Formula; System; Functional; Remark; Electron capture cross section by direct multiphonon emission at 300 K for the defect in charge state -1 [cm²]
low quartz (O2Si); C_Si, N↑ − N↓ equivalent to 1 μB at q = -1 and 0 μB at q = -2; DD-r²SCAN + one-dimensional multiphonon theory with HSE06 coupling; "it has rearranged away from the named sites; one charge is never the lowest (negative U); the same atoms are lower as another defect; the repulsion is overstated; depends on where the coupling is taken; such values missed their lab check badly, and real capture can be far faster"; 6.1e-20